Computed values

RhPSe (P2_13) | the Bethe-Salpeter equation for an X-ray absorption spectrum (on r²SCAN's bands) | BSE-calculated cross-section σ at the first peak of the phosphorus K-edge NEXAFS spectrum 0.55 Mb
Hf5ZnSnSb2 (100) surface (Cmcm) | DFT-r2SCAN | surface energy γ 1.25 J/m^2
Na4Ni5O10 (P-1) | Boltzmann equation in r²SCAN+U (remark: without scattering by spins) | κ_lat anisotropy ratio (max/min) at room temperature from BTE calculations using r2SCAN with a Hubbard U correction 2.30 | minimum over directions of the lattice thermal conductivity κl at room temperature from Boltzmann transport using r2SCAN with a Hubbard U correction 4.67 W/m·K | average lattice thermal conductivity at room temperature from the Boltzmann transport equation with r2SCAN+U 8.37 W/m·K
AgSe2 (Pnnm) | linear response in r²SCAN | λ 0.55
AlSb3O6 (010) surface (Cmc2_1) | DFT-r2SCAN | IP 6.37 eV
KPrTe2 (R-3m) | r²SCAN+rVV10 | bulk modulus B0 30 GPa
NaSr3IrO6 (11-20) surface (R-3c) | DFT-r2SCAN | workfunction 2.27 eV
Li4Ni3Mn5O16 (P2/m), (100) surface | DFT-r2SCAN | surface energy γ 1.47 J/m^2